Q: What does AM05 give for trigonal Ge$_{2}$Si$_{3}$C$_{3}$ in #156 ([11-20]–[1-100] shear strain: +4.5%)?
A: The density of states within about 0.2 eV of the Fermi level is 0.302 states/eV per atom, the energy relative to the unstrained cell is -0.238 meV/atom and the shear stress is 3.861 GPa.

Q: What does DFT-LDA give for rock-salt TiN in Fm-3m (-2% biaxial strain in the (111) plane)?
A: The density of states within about 0.2 eV of the Fermi level is 0.379 states/eV per atom, the mean Fermi velocity is 7.553 10⁵ m/s, the energy relative to the unstrained cell is 14.36 meV/atom and the mean in-plane stress, positive in tension is -13.22 GPa.

Q: What does GGA-PBEsol give for TiRuRhAl in F-43m?
A: The density of states within about 0.2 eV of the Fermi level is 0.070 states/eV per atom, the shear modulus (Hill average) is 128.5 GPa, the Young's modulus (Hill average) is 324.7 GPa, the elastic constant C11 is 412.6 GPa, the elastic constant C12 is 136.2 GPa and the elastic constant C44 is 122.5 GPa.

Task: estimate the r2SCAN+SOC result for antiperovskite La$_{3}$InO (at 1 gigapascals).
Answer: density of states within about 0.2 eV of the Fermi level 0.579 states/eV per atom

Q: What does GGA-PBEsol give for orthorhombic Ti$_{2}$Nb$_{2}$CN$_{3}$ in #44?
A: The density of states within about 0.2 eV of the Fermi level is 0.394 states/eV per atom, the shear modulus (Hill average) is 189.8 GPa, the Young's modulus (Hill average) is 473.1 GPa, the Poisson's ratio (Hill average) is 0.246, the longitudinal speed of sound in a polycrystal is 9.028 km/s and the transverse speed of sound in a polycrystal is 5.239 km/s.

Q: What does WC give for tetragonal LaCoAl$_{5}$ in #123 (at 6 gigapascals)?
A: The density of states within about 0.2 eV of the Fermi level is 0.267 states/eV per atom.

Task: estimate the PBEsol+SOC result for Y4VP2Se in P2/m.
Answer: density of states within about 0.2 eV of the Fermi level 0.482 states/eV per atom, largest spin moment on one atom 2.882 μB and largest orbital moment on one atom, in size 0.027 μB

Q: What does r²SCAN give for cubic NiZnTe in #216?
A: The density of states within about 0.2 eV of the Fermi level is 0.260 states/eV per atom and the mean Fermi velocity is 5.036 10⁵ m/s.

Task: estimate the GGA-PBEsol result for hexagonal ZrCuIn in #194.
Answer: density of states within about 0.2 eV of the Fermi level 0.295 states/eV per atom, shear modulus (Hill average) 44.56 GPa, Young's modulus (Hill average) 118.9 GPa, elastic constant C11 187.2 GPa, elastic constant C12 128.0 GPa and elastic constant C13 58.05 GPa

Q: What does BLYP give for orthorhombic CaLaIrIn in #38?
A: The density of states within about 0.2 eV of the Fermi level is 0.666 states/eV per atom and the mean Fermi velocity is 3.578 10⁵ m/s.

Q: What does optB88-vdW give for WTi5N3 in P3m1?
A: The density of states within about 0.2 eV of the Fermi level is 0.734 states/eV per atom.

Q: What does r²SCAN give for Nb3Rh in Pm-3n (-2% biaxial strain in the (111) plane)?
A: The density of states within about 0.2 eV of the Fermi level is 0.684 states/eV per atom, the energy relative to the unstrained cell is 12.87 meV/atom and the mean in-plane stress, positive in tension is -6.169 GPa.

Task: estimate the rSCAN result for tetragonal Mg$_{2}$In in #139 (remark: doubtful).
Answer: density of states within about 0.2 eV of the Fermi level 0.353 states/eV per atom

Task: estimate the HSE result for trigonal MoSiN$_{2}$ in #156.
Answer: density of states within about 0.2 eV of the Fermi level 0.113 states/eV per atom

Task: estimate the HSE result for trigonal TiCo$_{2}$ZnGe$_{2}$ in #164.
Answer: density of states within about 0.2 eV of the Fermi level 0.363 states/eV per atom

Q: What does GGA-PBEsol give for tetragonal Mg$_{2}$ScZrAu$_{2}$Cu$_{2}$ in #115 (same cell size and shape as Mg$_{2}$ScZrAu$_{2}$Ag$_{2}$)?
A: The density of states within about 0.2 eV of the Fermi level is 0.620 states/eV per atom.